Task: estimate the DFT-r2SCAN result for a neutral H interstitial in BaPd2As2 (space group P4/mmm) (30-atom cell, from the pure elements).
Answer: formation energy 0.07 eV

Q: What does r2SCAN+D4 give for the V_Ga⁰ defect in CuAu-ordered In₀.₅Ga₀.₅Sb (32-atom cell, from the pure elements) (remark: doubtful: it includes the strain energy of another functional's geometry)?
A: The formation energy is 2.88 eV.

Task: estimate the DFT-PBE result for the Liᵢ⁰ defect in tetragonal HfZrGeSnO₈ (space group I4̄, #82) (24-atom cell, from the pure elements) (remark: doubtful: it includes the strain energy of another functional's geometry).
Answer: formation energy 0.98 eV

Task: estimate the PET-OMat-S (machine-learned potential) result for the Coᵢ⁰ defect in cubic Zr₄Co₄BiSb₃ (space group P4̄3m, #215) (24-atom cell, from the pure elements).
Answer: formation energy 1.52 eV